DFT results

Compound  Case  Method  Remark  Formation energy of the added O (relative to O2 at 0 K, uncorrected) [eV]
a shorted capacitor of polar (Pca21) Hf0.5Zr0.5O2 (001) between Ti-ended TiN(111) electrodes  8 cation planes thick, ordered alloy, rock-salt TiN strained to fit the film, abrupt single-domain model, polarization counted from cubic fluorite, polarized from bottom to top, with one added O atom between cation planes 7 and 8 from the bottom, one per 79 Å², neutral cell  spin-polarized r²SCAN+rVV10 on geometries relaxed without spin  not checked against measurements; the added atom left the layer that it was put in; the film became distorted at an interface  -4.93